Simulation summary

| compound | space group | system | functional | remark | result |
|---|---|---|---|---|---|
| PtSbSe | P213 | r2SCAN structure | r2SCAN with spin–orbit coupling + Boltzmann transport with a constant relaxation time | the same calculation in r2SCAN missed its lab check on Hall coefficients for a constant mean free path; the mean Hall coefficient's sign depends on the scattering that is assumed | initial slope dρ_H/dB of the ordinary Hall resistivity at 295 K (negative if electron-like) -6.43 ×10⁻¹⁰ m³/C |
| a-In-Ga-O (cation ratio In:Ga = 3:1) | - | O atom (of a hydroxyl; neighbours In at 2.20 Å (which has 6 O), In at 2.27 Å (6 O), In at 2.37 Å (5 O); H at 0.977 Å; 0.98 Å from the defect) at interstitial H (charge +1; as a hydroxyl; nearest metals In at 2.5 Å, In at 2.7 Å, In at 2.7 Å, In at 2.9 Å and In at 3.2 Å), spectral broadening 1 eV, measured ZnO peak used as the energy calibration standard | r2SCAN with a full core hole | such values missed their lab check; a learned potential made the glass | O K-edge absorption threshold (taken at a cross-section of 0.25 Mb) 533.41 eV; O K-edge absorption centroid position in the 528–548 eV window 539.18 eV; photon energy of the 1st of 3 absorption maxima at the oxygen K edge 536.0 eV; energy of the 2nd of 3 peaks in the O K-edge XANES 540.5 eV; O K-edge XAS peak energy E_peak (3rd of 3) 546.1 eV |
| monolayer MoS2 with an adsorbed Mn_2 cluster | - | lowest-energy structure found, unreacted with the surface | r2SCAN+rVV10 | this method missed its lab check; rests on an intact structure that is metastable against reacting with the surface | −E_form per atom of the adsorbed cluster, relative to isolated adatoms (positive = stable) 0.35 eV; ΔE for detaching one adatom to infinite separation on the surface 0.70 eV; mean adsorption energy per atom relative to free atoms (positive = exothermic) 1.40 eV |
| tetragonal (P4mm) PbTiO3(001) sandwiched between short-circuited Pt(001) electrodes | - | 17 cation planes thick, ending in PbO, fcc Pt strained to fit the film, single domain, with Ba in place of all the outermost cations at its top interface | RPBE on r2SCAN+rVV10 geometries | not checked against measurements; carriers spilled into the film in r2SCAN+rVV10, so barriers and fields reflect a pinned band edge, not the interface; an interface reacted; such voltages were far off in lab checks, mostly with the wrong sign | Vbi at D = 0 (top electron barrier minus bottom) -0.37 V |
| indium gallium zinc oxide | No. 10 | native Ga interstitial, q = +1 defect on the In lattice site with d(In–O) = 2.15–2.21 Å (×6), Ga/Zn row-ordered model | r2SCAN meta-GGA | such values missed their lab check, which had only other elements; metastable, as the same atoms form a lower defect | In 3d XPS binding energy shift from the pristine host (initial-state approximation, one atom 1.2 Å away from the defect center) 0.52 eV; Ga 2p XPS binding energy shift from the pristine host (initial-state approximation, one atom 1.2 Å away from the defect center) 0.62 eV; Zn 2p XPS binding energy shift from the pristine host (initial-state approximation, one atom 3.8 Å away from the defect center) 0.57 eV; initial-state contribution to the Ga 2p XPS binding-energy shift from the pristine crystal, averaged over 2 atoms 3.8 Å from the defect centre 0.54 eV; Zn 2p XPS binding energy shift from the pristine host (initial-state approximation, one atom 3.9 Å away from the defect center) 0.59 eV; initial-state contribution to the Ga 2p XPS binding-energy shift from the pristine crystal, averaged over 2 atoms 3.9 Å from the defect centre 0.53 eV |
| O-site F in amorphous In-Zn mixed oxide ([In]:[Zn] = 1:5) | - | in place of an O atom that was bonded to four Zn atoms at 1.93, 1.99, 2.04 and 2.07 Å | HSE06 hybrid DFT | a learned potential made the glass; not checked against measurements; one site in one model; in a larger cell the conduction band may take its electrons | charge-state transition level (1+/1-) under the CBM -1.15 eV |
| diamond cubic elemental silicon | No. 227 | substitutional Pd complexed with interstitial H, charge -1, C1 but nearly Cs symmetry, local vibrational mode: the only one, mainly a stretch of Pd-H | RPBE at r2SCAN's lattice | the structure may be metastable in r2SCAN; the ground state's spin is unsure | harmonic vibrational frequency (64-site supercell, single k-point) 1755 1/cm |
| the gas-phase dissociative ionization e⁻ + Ta(NtBu)F → TaF⁺ + NtBu + 2 e⁻ | - | - | PBE0-D3(BJ)//ωB97X-D3(BJ) | not checked against measurements | thermodynamic threshold energy at 0 K 13.37 eV |
| Ni on free-standing pristine 1L h-BN under +2% biaxial strain (tensile) | - | - | rev-vdW-DF2 on r2SCAN+rVV10 geometries | the same calculation in r2SCAN+rVV10 missed its lab check | E_ads at the most favorable site, referenced to the isolated atom, positive for binding 1.24 eV; ETS − E_free atom for penetration through the sheet 3.75 eV |
| reaction Mo((CH3)3CN)(N(CH3)2)2* → Mo(N(CH3)2)2* + (CH3)3CN* on Si-terminated hexagonal MoSi2(10-11) | - | - | RPBE//rev-vdW-DF2 | this method puts whole depositions too far uphill | ΔE_rxn (species adsorbed separately) -0.65 eV |
| t-HfO2:Ba (P42/nmc) with 3.12% Ba on the cation sublattice and 1.56% charge-compensating V_O on the O sublattice | - | relaxed lattice parameters and positions (zero stress), one Hf31BaO63 SQS, no configurational averaging | r2SCAN+rVV10 | the tetragonal cell is distorted, and is tetragonal only on average | mean Ba charge state from Bader partitioning, positive for electron loss 1.54 e; mean Hf charge state from Bader partitioning, positive for electron loss 2.73 e; mean O charge state from Bader partitioning, positive for electron loss -1.37 e |
| bixbyite diindium trioxide | No. 206 | interstitial Au, most stable configuration on the diffusion path | r2SCAN meta-GGA | not checked against measurements | algebraically smallest eigenvalue of Pij, the elastic dipole tensor, in the +1 charge state with EF at the valence-band edge (positive if the crystal expands) 12.6 eV; second-largest principal value of the elastic dipole tensor Pij at q = +1 with the Fermi level at the valence band edge (positive sign for expansion) 21.4 eV; P_max(q = +1, EF = E_VBM), largest eigenvalue of the elastic dipole tensor (positive = expansion) 25.1 eV |